Calculated properties

According to r2SCAN, Li2Ac3Tl4 (No. 12) has a partial DOS of Ac 6d states at EF per eV and Ac atom of 0.76, a partial DOS of Ac 5f states at EF per eV and Ac atom of 0.067, a partial DOS of Tl 6s states at EF per eV and Tl atom of 0.018 and a partial DOS of Tl 6p states at EF per eV and Tl atom of 0.30.
At the r2SCAN level, Ta3Cr (No. 123) shows a partial DOS of Ta 5d states at EF per eV and Ta atom of 0.82 and a partial DOS of Cr 3d states at EF per eV and Cr atom of 1.09.
At the r2SCAN level, Y2ScMg (No. 123) shows a partial DOS of Y 4d states at EF per eV and Y atom of 0.93 and a partial DOS of Sc 3d states at EF per eV and Sc atom of 0.89.
According to r2SCAN, Y2Pd2Ga (Immm) has a partial DOS of Y 4d states at EF per eV and Y atom of 0.61, a partial DOS of Pd 4d states at EF per eV and Pd atom of 0.20, a partial DOS of Ga 4s states at EF per eV and Ga atom of 0.029 and a partial DOS of Ga 4p states at EF per eV and Ga atom of 0.72.
At the r2SCAN level, Sc4Rh2Cu (No. 166) shows a partial DOS of Sc 3d states at EF per eV and Sc atom of 0.66, a partial DOS of Rh 4d states at EF per eV and Rh atom of 0.14 and a partial DOS of Cu 3d states at EF per eV and Cu atom of 0.094.
At the r2SCAN level, YRh3Zn2 (No. 191) shows a partial DOS of Y 4d states at EF per eV and Y atom of 0.46, a partial DOS of Rh 4d states at EF per eV and Rh atom of 0.73 and a partial DOS of Zn 3d states at EF per eV and Zn atom of 0.028.
At the r2SCAN level, BaGa2Si2 (Pnma) shows a partial DOS of Ba 5d states at EF per eV and Ba atom of 0.080, a partial DOS of Ga 4s states at EF per eV and Ga atom of 0.025, a partial DOS of Ga 4p states at EF per eV and Ga atom of 0.061 and a partial DOS of Si 3p states at EF per eV and Si atom of 0.13.
According to r2SCAN, TiPd3Pt4 (I4/mmm) has a partial DOS of Ti 3d states at EF per eV and Ti atom of 0.28, a partial DOS of Pd 4d states at EF per eV and Pd atom of 1.08 and a partial DOS of Pt 5d states at EF per eV and Pt atom of 0.94.